DFT results

LAK on r²SCAN geometries run on 3C-SiC (F-43m) with Mn on 3.12% of the Si sites (1.5×10²¹ cm⁻³), periodic array of neutral dopants, at the undoped r2SCAN lattice, no spin-orbit coupling (remark: not checked against measurements) finished: calculated mean energy of the lowest majority-spin Mn d level in the gap above the valence band edge = 1.55 eV, calculated bottom of the lowest majority-spin Mn d level in the gap (above the valence band edge) = 1.39 eV, calculated top of the lowest majority-spin Mn d level in the gap above the valence band edge = 1.73 eV, filling of the lowest in-gap Mn d level (majority spin) = 51 %, share on Mn of the lowest majority-spin Mn d level in the gap = 49 %